Computed values

With DFT (LDA), we obtain for the tetragonal CaZn3Al(100) surface in I4mm, No. 107 (d_slab = 10.4 Å) (remark: doubtful: it includes the strain energy of another functional's geometry) a surface energy γ of 1.11 J/m².

With DFT-HSE06, we obtain for the monoclinic RaS2(010) surface in C2/c, No. 15 (d_slab = 9.6 Å) (remark: doubtful: it includes the strain energy of another functional's geometry) a surface energy γ of 0.54 J/m².

Calculations on the monoclinic Pb4SnSe5(100) surface in C2/m, No. 12 (d_slab = 12.4 Å) with DFT-HSE06 yield a surface energy γ of 0.31 J/m².

Calculations on the triclinic Ti5Mo(110) surface in P-1, No. 2 (d_slab = 5.3 Å) with r2SCAN+SOC yield a surface energy γ of 2.35 J/m².

With DFT-r2SCAN, we obtain for the rhombohedral InAsF6(11-20) surface in R-3, No. 148 (d_slab = 7.6 Å) a surface energy γ of 0.09 J/m².

With MACE-MPA-0 (machine-learned potential), we obtain for the D022 VPt3(100) surface in I4/mmm, No. 139 (d_slab = 3.8 Å) a surface energy γ of 1.98 J/m².

Calculations on the orthorhombic Ni2AuZn(100) surface in Pmmn, No. 59 (d_slab = 8.5 Å) with PET-OMat-S (machine-learned potential) (remark: doubtful: the cells may differ in a second way, such as a distortion that only some of them made, so their differences needn't come from the stated change) yield a surface energy γ of 1.28 J/m².

With r2SCAN+rVV10, we obtain for the tetragonal FeNi2(110) surface in I4/mmm, No. 139 (d_slab = 7.0 Å) (remark: doubtful: it includes the strain energy of another functional's geometry) a surface energy γ of 2.85 J/m².

Calculations on the tetragonal Pd4P(001) surface in I4_1/a, No. 88 (d_slab = 5.6 Å) with mBEEF (remark: doubtful: it includes the strain energy of another functional's geometry) yield a surface energy γ of 1.33 J/m².

With DFT-r2SCAN, we obtain for the orthorhombic EuHfS3(001) surface in Pnma, No. 62 (d_slab = 12.9 Å) a surface energy γ of 0.74 J/m².

Calculations on the cubic TaMn2Si(110) surface in Fm-3m, No. 225 (d_slab = 6.2 Å) with HISS (remark: doubtful: it includes the strain energy of another functional's geometry) yield a surface energy γ of 1.00 J/m².

With PET-MAD-S 1.6 (machine-learned potential), we obtain for the tetragonal Ag2TeI4(101) surface in I4/m, No. 87 (d_slab = 11.0 Å) a surface energy γ of 0.09 J/m².

Calculations on the monoclinic LiPoO2Br(010) surface in P2_1/m, No. 11 (d_slab = 6.1 Å) with HSEsol (remark: doubtful: it includes the strain energy of another functional's geometry) yield a surface energy γ of 0.46 J/m².

Calculations on the orthorhombic Mg5VRh6(010) surface in Cmmm, No. 65 (d_slab = 6.5 Å) with N12 yield a surface energy γ of 1.62 J/m².

Calculations on the tetragonal ScNi2Ge3(001) surface in I4/mmm, No. 139 (d_slab = 11.9 Å) with DFT-PBEsol yield a surface energy γ of 1.33 J/m².

With r2SCAN+rVV10, we obtain for the tetragonal ordered Mg0.5Zn0.5Te(110) surface in I-42d, No. 122 (d_slab = 20.0 Å) a surface energy γ of 0.45 J/m².

With DFT-PBEsol, we obtain for the tetragonal MnCo4Al5(101) surface in P4/mmm, No. 123 (d_slab = 11.1 Å) a surface energy γ of 2.96 J/m².

With DFT-r2SCAN, we obtain for the (001) surface of Pd6Al5 in Immm (12.9 Å film) a surface energy γ of 1.36 J/m².

Calculations on the tetragonal Ru2CoAl2(001) surface in I4/mmm, No. 139 (d_slab = 14.0 Å) with HISS (remark: doubtful: it includes the strain energy of another functional's geometry) yield a surface energy γ of 1.30 J/m².

Calculations on the (001) surface of HgS in P42/mnm (12.5 Å film) with DFT (LDA) (remark: doubtful: it includes the strain energy of another functional's geometry) yield a surface energy γ of 0.39 J/m².

With DFT-HSE06, we obtain for the (101) surface of Mg5Y in P4/mmm (10.0 Å film) (remark: doubtful: it includes the strain energy of another functional's geometry) a surface energy γ of 0.91 J/m².

Calculations on the monoclinic AlCu(010) surface in P2_1/m, No. 11 (d_slab = 11.9 Å) with HSE12 (remark: doubtful: it includes the strain energy of another functional's geometry) yield a surface energy γ of 1.33 J/m².

With DFT-PBEsol, we obtain for the monoclinic Pt4Cu3Al(100) surface in C2/m, No. 12 (d_slab = 7.9 Å) a surface energy γ of 2.14 J/m².

Calculations on the (100) surface of Sr2MgZnBi4 in I-4m2 (9.1 Å film) with DFT-HSE06 (remark: doubtful: it includes the strain energy of another functional's geometry) yield a surface energy γ of 0.50 J/m².